First-principles data

1. amorphous phase of InGaZnO₄ (270 K/ps quench), Ga atom (with a share of the trapped electrons; neighbours O at 1.81, 1.84, 1.84 and 1.93 Å; nearest metal In at 3.00 Å; 2.29 Å from the defect) at an O vacancy (charge 0; the missing O was bonded to 1 In, 1 Ga and 2 Zn; nearest metals In at 1.6 Å, Zn at 1.8 Å, Ga at 2.3 Å, Zn at 2.8 Å and Ga at 3.4 Å): LAK on r²SCAN geometries (remark: such values missed their lab check; a learned potential made the glass) gallium-71 quadrupolar coupling C_Q 20.6 MHz, ηQ 0.21